Within SevenNet-0 (machine-learned potential), a neutral Cr vacancy (Vac_{Cr}) in CrFe3V4 (P4/mmm) (32-atom cell, from the pure elements) is found to have an energy of formation of 1.80 eV.
A neutral vanadium vacancy (Vac_{V}) (site 2 of 2) in RuSi2V5 (P-4m2) (32-atom cell, from the pure elements) was studied in r2SCAN+rVV10, where its energy of formation equals 3.23 eV.
Within HSE, a neutral Sb-on-Al antisite (site 3 of 3) in In2Al3As3Sb2 (Imm2) (50-atom cell, from the pure elements) (remark: doubtful: it includes the strain energy of another functional's geometry) is found to have an energy of formation of 2.40 eV.
A neutral Cl vacancy (V_{Cl}) (2-fold site) in Cl4Fe (Cmmm) (40-atom cell, Fe-rich) was studied in rVV10, where its energy of formation equals 0.03 eV.
Within r²SCAN, a neutral Sb vacancy (V_{Sb}) (site 1 of 3) in La2MgNi3Sb4 (P-4m2) (30-atom cell, from the pure elements) is found to have an energy of formation of 1.27 eV.
A neutral native Te interstitial (Te_{i}) in Pb7Se4Te3 (Cm) (42-atom cell, from the pure elements) was studied in OFR2 (remark: doubtful: it includes the strain energy of another functional's geometry), where its energy of formation equals 1.66 eV.
Within GGA-PBEsol, a neutral Ga interstitial in Sc5Ga2Si (Fmmm) (32-atom cell, from the pure elements) (remark: doubtful: it relaxed to a cell whose proportions differ from the given one's by over 8%) is found to have an energy of formation of 0.78 eV.
A neutral N vacancy (V_{N}) (site 6 of 8) in Al3InN4 (Pm) (32-atom cell, from the pure elements) was studied in GGA-PBEsol, where its energy of formation equals 4.57 eV.
A neutral Ru vacancy (V_{Ru}) (site 2 of 2) in PdRu3Ti8 (P4/mmm) (48-atom cell, from the pure elements) was studied in r2SCAN+SOC (remark: doubtful: it includes the strain energy of another functional's geometry), where its energy of formation equals 2.88 eV.
Within r²SCAN, a neutral Rh vacancy (V_{Rh}) in Ge4Pd3Rh (Pm) (32-atom cell, from the pure elements) is found to have an energy of formation of 1.94 eV.
A neutral Hf vacancy in HfPt6Cu (P4/mmm) (32-atom cell, from the pure elements) was studied in PET-OMAD-S (machine-learned potential), where its energy of formation equals 5.38 eV.
Within GGA-PBEsol, a neutral native F interstitial (F_{i}) in F7FrTl2 (Cmmm) (30-atom cell, from the pure elements) is found to have an energy of formation of 0.86 eV.